Compound, Space group, Method, Remark, Electron effective mass m* [m₀]
orthorhombic Cu2GeS3, Cmc21, GGA-PBEsol, -, 0.08
monoclinic Hf2SnS6, C2/m, r2SCAN+rVV10, -, 0.55
trigonal SrCaPCl, P3m1, r²SCAN, -, 0.72
tetragonal CaPb4Se4S, I4/m, r²SCAN, -, 0.25
tetragonal NaAlSe2, I-42d, LDA, -, 0.21
trigonal Na2BaS2, P-3m1, mTASK, -, 0.75
ZrSi2C3, Imm2, GGA-PBEsol, doubtful: the gap is so narrow that the bands may be inverted, 0.32
Cr2AlGaS6, Cm, r2SCAN+rVV10, -, 1.01
tetragonal K2MgGeS4, I-42m, HSE06, -, 0.68
trigonal Mg5HgO6, P-3m1, r²SCAN, -, 0.63
tetragonal SbAlO2S, P4mm, BLYP, -, 0.37
trigonal AlSi2HS, P3m1, r2SCAN+rVV10, -, 0.53
orthorhombic ordered HgPbTe0.5Se1.5, Fmm2, r²SCAN, -, 0.22
monoclinic ScYO4, Cm, OFR2, -, 5.05
monoclinic ordered AlP0.6As0.4, C2, GGA-PBEsol, doubtful, 0.31
orthorhombic Al2STe2, Imm2, GGA-PBEsol, -, 0.38